Computed values

Formula; Symmetry; Functional; Theoretical G₀W₀ quasiparticle gap (excitonic effects neglected) [eV]
GaAlP2; Pmc21; G0W0@r2SCAN, before the exciton; 2.40
Ca2Hf5O12; No. 2; G0W0@r2SCAN, before the exciton; 6.60
CaAuTiNbO6; R3; G0W0@r2SCAN, before the exciton; 2.87
Ag2ZnPtO4; P-31m; G0W0@r2SCAN, before the exciton; 0.97
germanium(IV) selenide; No. 122; G0W0@r2SCAN, before the exciton; 3.07
SrHg3Ti4O12; P63/mcm; G0W0@r2SCAN, before the exciton; 3.05
CaGeSe2; No. 6; G0W0@r2SCAN, before the exciton; 1.25
Hg5S4O14; C2; G0W0@r2SCAN, before the exciton; 4.50